Calculated properties

We ran r²SCAN on Pt5Cu7 (P2) and found that its Pt-5d N(E<sub>F</sub>) per eV per Pt atom is 0.52 and its Cu-3d N(E<sub>F</sub>) per eV per Cu atom is 0.13.
When KCuH<sub>2</sub>Se<sub>2</sub>O<sub>6</sub>Cl (P2/c) is calculated with HSE06, the computed bandgap is 3.69 eV.
We ran HSE06 on VLaN<sub>3</sub> (P1) and found that its computed bandgap is 2.04 eV.
When FeNpBr6 (P-31m) is calculated with r2SCAN+U+rVV10, the average Bader volume of Fe is 11.5 Å³, the average Bader volume of Np is 19.4 Å³ and the average Bader volume of Br is 36.8 Å³.